Simulation summary

compound & system & functional & remark & result \\
\hline
Rh(cod)Cp adsorbed on Rh(111) precovered with 7.6 CO per nm² & 1.57 nm² cell, cod: 1,5-cyclooctadiene & optB88-vdW//rev-vdW-DF2 & the same calculation in rev-vdW-DF2 missed its lab check on clean surfaces & formation energy (against Rh(cod)Cp(g)) -2.47 eV; change in adsorption energy from the clean surface (positive if weaker) -0.97 eV \\
COOH adsorbed on Ir(211) precovered with 1.6 hfac per nm² & 1.82 nm² cell, hfac: hexafluoroacetylacetonate & RPBE//rev-vdW-DF2 & the same calculation in rev-vdW-DF2 missed its lab check on clean surfaces & formation energy (against H2O(g), CH4(g) and H2(g)) 1.28 eV \\